EV93 run on Zr3GeO (space group #63), (100) surface plane, 3.5 Å film finished: work function = 2.95 eV